## La3Rh2CuIn3 [P-62m], (10-10) surface, 13.0 Å film
GGA-PBEsol results
work function: 2.77 eV

## A15 V3Al
PBEsol+DMFT results
largest lasting moment of a d shell in the paramagnet: 0.453 μB
largest instantaneous moment of a d shell: 1.934 μB

## trigonal Ti2CuAl3 [P3m1, trigonal], neutral Al_{Ti} defect (next to 3 Al, 3 Cu and 6 Ti), 24-atom cell, from the pure elements
DFT-LDA results
remark: doubtful: it includes the strain energy of another functional's geometry
formation energy: -0.41 eV

## InB4Sb5 [Imm2], (100) surface, 7.5 Å film
r²SCAN results
surface energy: 0.76 J/m²

## rhombohedral Ta2Co3Au2 [R-3m, rhombohedral], (0001) slab, 19.9 Å film
HSE results
computed band gap: 0.00 eV

## Co3IrAlGa3 [Pmmm]
PET-OMat-S (machine-learned potential) results
volume: 12.6 Å³ per atom

## monoclinic In5GeSe3S [Cm, monoclinic]
PET-OMat-S (machine-learned potential) results
bulk modulus: 41 GPa

## W3Cr2N5 [P-6m2], V substituting for W (site 2 of 2), 1 in 12
r²SCAN results
density of states within about 0.4 eV of the Fermi level: 0.696 states/eV per atom